crystal; space group; case; theory; remark; result; expt.
rhombohedral zirconium tantalum carbide Zr3Ta2C5; R-3m; -; PET-OMAD-S (machine-learned potential); -; lowest optical phonon at the zone centre (negative if imaginary) 84.34 cm⁻¹; -
monoclinic copper indium aluminum oxide Cu3In2AlO6 (0 1 0) surface; C2/m; thickness t = 14.4 Å; DFT (PBE); -; electron affinity 3.89 eV; -
Cs2PO3F; Pnma; -; DFT (PBEsol); -; electron effective mass 0.43 m_e; -
Ca3Hg3As2P; P3; Ge substituting for As (next to 6 Ca and 3 Hg), 1 in 6; MACE-MPA-0 (machine-learned potential); -; substitution energy 0.40 eV; -
orthorhombic yttrium scandium indium nitride YScInN3 (0 1 0) surface; Imm2; thickness t = 7.1 Å; PET-MAD-S 1.6 (machine-learned potential); -; surface energy 1.13 J/m2; -
monoclinic palladium nickel silicide PdNiSi2; P21/m; -; DFT (PBEsol); -; volume 13.2 Å³/atom; -
monoclinic AsP; C2; ultrathin sheet, 3-layer-thick film; HSEsol; -; ionization potential 4.64 eV; -
tetragonal Ba3GeO5; I4/mcm; neutral Ba monovacancy (V_{Ba}) (10-fold site), 36-atom supercell, referenced to the pure elements; MACE-MPA-0 (machine-learned potential); -; formation energy 5.65 eV; -
TiSn3S5Se3; P3m1; -; PBE+D3(BJ); -; "calculated widest gap near the Fermi level 0.231 eV; calculated gap between filled and empty levels 0.231 eV"; -
Ge2Si; Pm; neutral Si vacancy (site 1 of 4), 24-atom cell, Si-rich; vdW-DF-cx; doubtful: it includes the strain energy of another functional's geometry; formation energy 2.15 eV; -
monoclinic lithium hafnium oxide Li2HfO3 (1 0 0) surface; C2/m; thickness t = 18.7 Å; rVV10; -; electron affinity 1.93 eV; -
orthorhombic Sn2GeSiO8; Cmm2; neutral Sn monovacancy (V_{Sn}) (site 2 of 2), 24-atom supercell, referenced to the pure elements; PW91; doubtful: it includes the strain energy of another functional's geometry; formation energy 10.20 eV; -
tetragonal cobalt nickel silicide CoNiSi4 (1 0 1) surface; P4/mmm; thickness t = 12.4 Å; DFT (PBEsol); -; work function 4.99 eV; -
pyrite FeS2; -; P dopant on a S site (P_{S}), P doping level: 6.25%; DFT (PBEsol); -; "net spin moment of the cell 1 μB; largest spin moment on one atom 0.287 μB"; -
cubic zinc telluride ZnTe (1 1 0) surface; F-43m; thickness t = 6.6 Å; bond-order (force field); -; surface energy 0.74 J/m2; surface energy = 0.56 J/m² ((110) face, fracture energy, fracture experiments)
monoclinic barium phosphide Ba3P4; Cc; La dopant on a Ba site (La_{Ba}) (site 2 of 2), 1/12 substitution; PET-MAD-S 1.6 (machine-learned potential); -; substitution energy -0.27 eV; -
trigonal GeSe2; P-3m1; ultrathin sheet, 4-layer-thick film; RPBE+D3; -; calculated band gap 0.00 eV; bulk GeSe2 (amorphous): optical gap = 2.25 eV
orthorhombic CuS (0 0 1) surface; Cmcm; thickness t = 21.9 Å; DFT (PBEsol); -; work function 3.19 eV; -
rhombohedral TaSiC2; R3m; neutral Li interstitial defect (Li_{i}), 28-atom supercell, referenced to the pure elements; optB88-vdW; doubtful: it includes the strain energy of another functional's geometry; formation energy 0.50 eV; -
orthorhombic nickel germanide NiGe (0 1 0) surface; Pmmn; thickness t = 6.7 Å; r2SCAN meta-GGA; -; density of states within about 0.2 eV of the Fermi level 0.383 states/eV per atom; -
InBP2; R3m; Hg substituting for In, 1 in 7; r2SCAN meta-GGA; -; density of states within about 0.4 eV of the Fermi level 0.130 states/eV per atom; -
1T-SnSe2; -; ultrathin sheet, 1 layer thick; HSE06@PBE; -; calculated band gap 1.37 eV; bulk SnSe2 (CdI2 type (C6), P-3m1): band gap = 1.0 eV (indirect)
Co2NiSi6; P-3m1; neutral Co vacancy, 36-atom cell, from the pure elements; MACE-MPA-0 (machine-learned potential); -; formation energy 2.71 eV; -
orthorhombic strontium tin sulfide SrSnS3 (0 1 0) surface; Pnma; thickness t = 5.8 Å; DFT (PBEsol); -; electron affinity 4.56 eV; -